a shorted capacitor of tetragonal (P4mm) KNbO3 (001) between TiN(001) electrodes, 17 cation planes thick, ending in KO, rock-salt TiN strained to fit the film, started as one domain, polarity named as it started, planes counted from the interface that the polarization points away from by r2SCAN+rVV10 (remark: not checked against measurements; the electrode is strained by up to 6.0%; the film split into two opposed domains, so its polarization and field are only means) → out-of-plane component of the cation–anion relative polar displacement for cation layer 7 0.07 angstrom, out-of-plane component of the cation–anion relative polar displacement for cation layer 8 0.08 angstrom, out-of-plane component of the cation–anion relative polar displacement for cation layer 9 0.03 angstrom, out-of-plane component of the cation–anion relative polar displacement for cation layer 10 0.00 angstrom, out-of-plane component of the cation–anion relative polar displacement for cation layer 11 -0.03 angstrom, out-of-plane component of the cation–anion relative polar displacement for cation layer 12 -0.08 angstrom